Crystal	Space group	Theory	Result	experimental value
orthorhombic perovskite barium lead oxide	-	r2SCAN	crystallographic density D_x 8.26 g/cm^3; formation energy with respect to competing phases -30 meV atom⁻¹; cohesive energy per atom 4.59 eV per atom	BaPbO3 (perovskite type): density = 8.352 g/cm³ (X-ray cell volume)
Gd3O4	#62	r2SCAN	crystallographic density D_x 8.69 g/cm^3; formation energy with respect to competing phases 95 meV atom⁻¹; cohesive energy per atom 6.80 eV per atom	-
HfZrSnO6	#14	r2SCAN+rVV10	crystallographic density D_x 7.67 g/cm^3; formation energy with respect to competing phases 44 meV atom⁻¹; cohesive energy per atom 6.85 eV per atom	-
TcAg2Zn	#164	r2SCAN	crystallographic density D_x 10.07 g/cm^3; formation energy with respect to competing phases 42 meV atom⁻¹; cohesive energy per atom 3.38 eV per atom; DOS at E_F 0.36 per eV per atom	-